| Formula | Space group | Case | Functional | Remark | Result |
|---|---|---|---|---|---|
| Zr at the Σ7 (321)[-111] symmetric tilt grain boundary in bcc Mo | - | substituting for Mo 2.0 Å from the boundary plane, one solute atom per 0.93 nm² | r²SCAN | this method missed its lab check | solute binding energy relative to a substitutional site in bulk Mo, negative if bound 0.04 eV |
| α-cristobalite SiO$_{2}$(101) slab with single (Q3) silanols at a coverage of 4.9 nm⁻² | - | C atom (in C8H13HfO; bonded to H, 2 C and Hf; one of 4 alike) of the adsorbed product of the step O-H* + Hf(MeCp)2Me(OMe) → O-Hf(MeCp)Me(OMe)* + MeCpH, at a coverage of 0.61/nm² | r2SCAN ΔSCF on r2SCAN+rVV10 geometries | its lab check passed, but had no case like this; the product may have lower forms | carbon 1s ionisation energy referred to the adsorbate-free surface's vacuum level after calibration against a single measured line 290.05 eV |
| AlH(CH$_{3}$)$_{2}$* → AlH(CH$_{3}$)* + CH$_{3}$* on Al/Rh-terminated RhAl(110) | - | - | harmonic transition-state theory on RPBE//rev-vdW-DF2 | only an estimate, as no saddle converged | base-10 logarithm of the reactive sticking coefficient at 300 °C 0.0 |
| wurtzite aluminum nitride | - | zinc dopant on an aluminum site (ZnAl), q = -1, w/o free-carrier scattering, directional avg. | HSE06 (partly with r2SCAN force constants) + T-matrix and Boltzmann transport | the same calculation in r2SCAN missed its lab check on dopants that give free carriers; the defect's scattering is probably a little low | defect concentration giving Δκ$_{L}$/κ$_{L}$,0 = −10% at 300 K 5.1e+18 cm^-3; defect concentration giving Δκ$_{L}$/κ$_{L}$,0 = −50% at 300 K 9.3e+19 cm^-3 |
| dissociation of gaseous RhH(CO)$_{2}$ into RhH(CO) and CO | - | - | B2GP-PLYP-D3(BJ)//ωB97X-D3(BJ) | not checked against measurements | bond dissociation energy at 0 K 1.71 eV |
| clean silicon (001) 2×1 surface with one germanium atom in the nearest like top-layer site not bonded to the site | - | reaction SiH2Cl2(g) → SiHCl2* + H* (dissociative adsorption) at the two atoms of one dimer (bare Si and bare Si), cell cross-section 2.36 nm² parallel to the surface | r2SCAN+rVV10 | - | d(Si–Si) at the TS (bond formed) 2.86 Å; TS distance between the H and Si atoms that become bonded 1.67 Å; transition-state interatomic distance of the Si–H bond broken in the reaction 1.61 Å; lower bound on the TS imaginary frequency 83 1/cm |
| w-Al$_{0.67}$Sc$_{0.33}$N:B with B at 16.7% of cation sites | - | (0001) thin film under +1% biaxial strain, one quasirandom Al$_{24}$Sc$_{16}$B$_{8}$N$_{48}$ supercell | LDA | the same calculation in r2SCAN+rVV10 missed its lab check | thickness coupling coefficient kt² 25.5 % |
| polar orthorhombic (Pca21) HfO2 with Y on 12.5% of the cation sites and Ta on 12.5% of the cation sites | - | stress-free, one quasi-random Hf24Y4Ta4O64 cell, uniform polarization reversal with the polar and spacer layers swapping roles | GGA-PBEsol | the same calculation in r2SCAN+rVV10 missed its lab check; another path to the same state is lower; real films switch at far lower fields | intrinsic coercive field from the maximum slope of the switching path, forward 12.4 MV/cm; intrinsic coercive field from the maximum slope of the switching path, backward 13.8 MV/cm |
| the aqueous cleavage of the Si-N bond of Si(NH2)3-NH2 (a cluster model of silicon nitride) by F⁻ with NH4⁺ | - | 3 further explicit waters, etchant at 1 mol/L, its parts already together, associative path | ωB97M-V/C-PCM//B3LYP-D4 | this method missed its lab check; ωB97M-V's Si-N barriers are far below those from measured etch rates | ΔG‡ at 25 °C (maximum rise in G from the reactants or any prior minimum) 46.8 kJ mol⁻¹; log10 of the Eyring rate constant per bond (s⁻¹) at 25 °C and 1 M preassociated etchant 4.6 |
| CaF2 | Fm-3m | vacancy of Ca next to a vacancy of F, in its lowest form at each charge | r²SCAN | not checked against measurements | relaxation volume (charge state -2, electron reservoir at the VBM) 17.1 Å³; relaxation volume of the defect with charge -2, electron chemical potential at the CBM -4.5 Å³ |
| transition state of the gas-phase oxidative addition Ru(dmbd)(CO)2 + CH4 → RuH(dmbd)(CH3)(CO)2 | - | singlet path, step 1 of 2; dmbd: 2,3-dimethylbutadiene | ωB97X-D3(BJ) | - | absolute value of the imaginary frequency 253 1/cm; overall charge on the first reactant's atoms by Hirshfeld (stockholder) partitioning 0.01 e |
| Pca2₁ HfO$_{2}$ with 3.12% Ba on cation sites, compensated by vacancies on 1.56% of O sites | - | (001) thin film under +2% biaxial strain, one quasirandom Hf$_{31}$BaO$_{63}$ supercell | r2SCAN+rVV10 | not checked against measurements | lattice parameter a 5.358 Å; b-axis length 5.119 Å; lattice parameter c 5.015 Å |
| amorphous Si$_{2}$N$_{2}$O surface model with NH$_{2}$, OH and NH groups at respective areal densities of 1.7, 3.4 and 3.4 nm⁻² | - | Si2H6 adsorbed, cell footprint 1.18 nm² | transition-state theory on optB88-vdW//r2SCAN+rVV10 | not checked against measurements; one patch of a glass that a learned potential made; the slab has a lower form | Arrhenius E$_{a}$ for molecular desorption at 250 °C 0.46 eV; log10 k$_{des}$ (k$_{des}$ in s⁻¹) for desorption of the intact molecule at 150 °C 10.2; log10 k$_{des}$ (k$_{des}$ in s⁻¹) for desorption of the intact molecule at 250 °C 11.2; log10 k$_{des}$ (k$_{des}$ in s⁻¹) for desorption of the intact molecule at 350 °C 11.9; log10 k$_{des}$ (k$_{des}$ in s⁻¹) for desorption of the intact molecule at 450 °C 12.4 |
| the reaction SiCl3I* → SiCl3* + I* on Si-terminated C54-TiSi2(111) precovered with 8.8 Si per nm² | - | 1.36 nm² cell | harmonic transition-state theory on RPBE//rev-vdW-DF2 | the reactant is unbound in this method, so this means little | log10(k$_{1}$/s⁻¹), forward step, T = 200 °C 4.4; log10(k$_{1}$/s⁻¹), forward step, T = 300 °C 5.8; log10(k$_{1}$/s⁻¹), forward step, T = 400 °C 6.8 |
| gas-phase reaction Al(CH3CH(CH3)O)(CH3)2 → Al(CH3CHO)(CH3)2 + CH3 | - | - | a collision-limit estimate on r2SCAN-D4//PBE0-D3(BJ) with Lindemann falloff | not checked against measurements | log10 of the upper-bound rate coefficient in s⁻¹ (300 °C, 100 Pa N$_{2}$ buffer gas) -9.3 |
| amorphous In-Zn oxide (In:Zn = 1:1) | - | In atom (bonded to 5 O; 3.66 Å from the defect) at an O vacancy holding one H (charge +1; as H on metal; the missing O was bonded to 1 In and 3 Zn; nearest metals Zn at 1.7 Å, In at 2.2 Å, Zn at 2.4 Å, Zn at 2.5 Å and In at 3.3 Å) | HSE06 on r2SCAN geometries | such values missed their lab check, which had only other elements; a learned potential made the glass | ¹¹⁵In NQCC (C_Q) -117 MHz |
| clean W(110) | - | reaction AlEt3 → AlEt2* + Et* (AlEt3 = triethylaluminium) at a full inhibitor layer of (dimethylamino)trimethylsilane (bound by SiMe3(NMe2) → SiC5H14N* + ½ H2; 2.0 per nm²), less one molecule per cell,, cell footprint 1.48 nm² | r2SCAN+rVV10 | not checked against measurements | transition-state energy relative to the separated reactants -2.37 eV; activation barrier from the adsorbed state 0.23 eV; E$_{TS}$(inhibited) − E$_{TS}$(uninhibited), each at its best site 0.34 eV; energy change of reaction from isolated reactants to adsorbed products -2.55 eV |
| CsCl-type NiAl bicrystal with S-for-Al substitution at its Σ5 (210)[001] symmetric tilt boundary | - | solute coverage 1.36 atoms/nm² | RPBE | not checked against measurements | segregation energy from the same sort of site in bulk NiAl (negative if bound) at the most stable site -1.56 eV |
| non-crystalline Zn$_{2}$SiO$_{4}$ | - | reaction Zn-O + H2O → Zn-OH + H-O of one molecule with one Zn-O bond, single typical site, bond length 2.07 Å, first shell of target Zn: 5 O, of leaving O: 1 Si and 3 Zn, angles to the bond at O: 96°, 117°, 121° | r2SCAN+rVV10 | not checked against measurements; a learned potential made the glass; other bonds change too; the search is unsure in glasses with a metal | ΔE(free molecule + empty glass → pre-reaction complex) 0.48 eV |
| monoclinic gallium(III) oxide | - | yttrium dopant on a gallium site (YGa), Ga(oct) site, charge state 0, [defect] = 1 × 10²⁰ cm⁻³, directional average | r2SCAN + T-matrix and Boltzmann transport | this method missed its lab check | phonon heat conductivity at a temperature of 200 K 23.3 W m⁻¹ K⁻¹; phonon heat conductivity at a temperature of 400 K 11.4 W m⁻¹ K⁻¹; phonon heat conductivity at a temperature of 600 K 7.73 W m⁻¹ K⁻¹ |
| Pca2₁ ZrO$_{2}$ with 6.25% Sc on cation sites, compensated by vacancies on 1.56% of O sites | - | (001) thin film under -3% biaxial strain, one quasirandom Zr$_{30}$Sc$_{2}$O$_{63}$ supercell | HSE06 on r2SCAN+rVV10 geometries | not checked against measurements | calculated band gap (counting any defect levels) 4.88 eV |
| amorphous oxide with a metal composition of In:Ga:Zn = 10:1:1 | - | In atom (bonded to 6 O; 2.75 Å from the defect) at interstitial H (charge +1; as a hydroxyl; nearest metals In at 2.5 Å, In at 2.7 Å, Ga at 2.7 Å, In at 2.8 Å and In at 2.9 Å) | r²SCAN | not checked against measurements; a learned potential made the glass; includes a lasting rearrangement of the glass; without the cell's charged background, about 0.2 eV higher per unit of positive charge; with the core hole its sign may differ | ΔE$_{B}$(In 1s, initial state) with respect to the pristine-film In average -0.10 eV; initial-state contribution to the In 1s binding energy shift, referenced to the same atom with no defect present 0.29 eV |
| Cu substituting for Sc at the Σ5 (310)[001] symmetric tilt grain boundary in L12 Al3Sc | - | 1.89 solute atoms per nm² | r²SCAN | - | min. Cu-Al interatomic distance, d$_{min}$ 2.44 Å; min. Cu-Sc interatomic distance, d$_{min}$ 2.89 Å; expansion normal to the boundary relative to the clean boundary 0.00 Å |
| sapphire (aluminum oxide) | - | fluorine–fluorine complex (FO–FO), charge 0, atom: F with 2 Al at 1.74 to 1.82 Å, part of the defect | HSE06 ΔSCF on r2SCAN geometries | such values missed their lab check, which had only other elements | ΔE$_{B}$(F 1s) relative to F_O (q = +1) -2.07 eV |
| bare TiN(100) slab | - | reaction Mo(MeCp)(CO)2(NO) → O* + C8H7MoNO2* (Mo(MeCp)(CO)2(NO) = dicarbonyl(methylcyclopentadienyl)(nitrosyl)molybdenum) at a full inhibitor layer of butanethiol (bound by BuSH → C4H9S* + ½ H2; 5.6 per nm²), cell footprint 1.78 nm² | rev-vdW-DF2//r2SCAN+rVV10 | not checked against measurements; a structure isn't fully relaxed; the inhibitors move aside, over an unknown barrier; the reference layer relaxed to a lower form; the top may be a constrained point on the way into the layer | transition-state energy relative to the separated reactants 5.90 eV; E$_{TS}$(inhibited) − E$_{TS}$(uninhibited), each at its best site 7.66 eV |
| Nb5Ga13 | Cmmm | r2SCAN structure, axes c < a < b | HSE | - | G/A (ballistic) across (001) 0.327 ×10¹⁵ S/m²; G/A (ballistic) across (100) 0.266 ×10¹⁵ S/m²; G/A (ballistic) across (010) 0.167 ×10¹⁵ S/m²; G/A (ballistic) across (110) 0.266 ×10¹⁵ S/m²; G/A (ballistic) across (101) 0.290 ×10¹⁵ S/m²; G/A (ballistic) across (011) 0.326 ×10¹⁵ S/m² |
| amorphous InGaZnO$_{4}$ with a low mass density of 5.53 g cm⁻³ | - | O atom (neighbours Ga at 1.86 Å (which has 4 O), Zn at 1.98 Å (2 O), Zn at 2.01 Å (5 O), In at 2.30 Å (5 O); 3.09 Å from the defect) at an O vacancy (charge +1; the missing O was bonded to 2 In, 1 Ga and 1 Zn; nearest metals Zn at 1.7 Å, Ga at 1.9 Å, In at 2.3 Å, In at 2.7 Å and Zn at 3.8 Å) | LAK on r2SCAN geometries | not checked against measurements; a learned potential made the glass; this form is never the stable one in HSE06 | Fermi contact coupling A$_{iso}$ of ¹⁷O -39.6 MHz; smallest-magnitude principal value of the ¹⁷O hyperfine tensor -28.6 MHz; ¹⁷O hyperfine principal value (intermediate in magnitude) -28.7 MHz; ¹⁷O hyperfine coupling A$_{zz}$ (largest-magnitude principal value) -61.6 MHz |
| the gas-phase reaction [La(vinyl)3]2 → 2 La(vinyl)3 | - | - | a collision-limit estimate on ωB97M-V//PBE0-D3(BJ) | not checked against measurements | log10 of the upper-bound first-order rate constant (s⁻¹) in the high-pressure limit at 200 °C -1.1; log10 of the upper-bound first-order rate constant (s⁻¹) in the high-pressure limit at 300 °C 2.6; log10 of the upper-bound first-order rate constant (s⁻¹) in the high-pressure limit at 400 °C 5.1 |
| S replacing O at the 180° (21$\bar{3}$0) DW in wurtzite-phase ZnO | - | stepped IDB* (a kink each 2½ cells), propagating through movement of those kinks, net defect charge 0, one defect in each 89 Å² of wall | PBEsol on r2SCAN+rVV10 geometries | not checked against measurements | energy of attraction between the defect and the domain wall (negative if they repel) 0.013 eV; absolute domain-to-domain energy difference of the defect 0.001 eV |
| B$_{4}$LuNi | Pbam | geometry optimized at the r²SCAN level, axis convention c < a < b | HSE | - | product of bulk resistivity and electron mean free path for current along a, with constant mean free path 19.6 ×10⁻¹⁶ Ω m²; ρ₀λ product along b (constant mean free path approximation) 33.2 ×10⁻¹⁶ Ω m²; ρλ along the c axis at constant λ 11.3 ×10⁻¹⁶ Ω m²; constant-mean-free-path ρλ (harmonic mean over the three principal axes) 17.7 ×10⁻¹⁶ Ω m² |
| [TiOF$_{3}$(OH)]²⁻(aq) | - | distorted square-pyramidal environment, total spin 0 | B3LYP-D4/C-PCM with no outer waters | - | smallest bond length between Ti and F 1.919 Å; Ti–F bond length (max) 1.927 Å; d(Ti–O$_{oxo}$) 1.684 Å; bond length R(Ti–OH) 1.961 Å |
| amorphous oxide with a metal composition of In:Ga:Zn = 2:1:1 | - | Ga atom (neighbours O at 1.87, 1.89, 1.90 and 1.92 Å; nearest metal In at 3.06 Å; 1.97 Å from the defect) at an O vacancy (charge +1; the missing O was bonded to 1 In, 1 Ga and 1 Zn; nearest metals Zn at 1.7 Å, Ga at 2.0 Å, In at 2.2 Å, Ga at 2.8 Å and Zn at 3.5 Å) | HSE06 on r2SCAN geometries | not checked against measurements; a learned potential made the glass; it may ionize in a larger cell; this method's Ga and In couplings were 30 to 70% too small in two measured radicals; the isotropic part lacks core polarization; this form is never the stable one in HSE06 | A$_{iso}$(⁶⁹Ga) 92.0 MHz; smallest-magnitude principal component of the ⁶⁹Ga HFC tensor 82.0 MHz; gallium-69 principal hyperfine parameter A of intermediate magnitude 84.0 MHz; principal value of A(⁶⁹Ga) with the largest magnitude 109 MHz |